AgCuO2 (space group No. 53) | MACE-MPA-0 (machine-learned potential) | energy difference ΔE with respect to the Pmmm phase: 31.92 meV atom⁻¹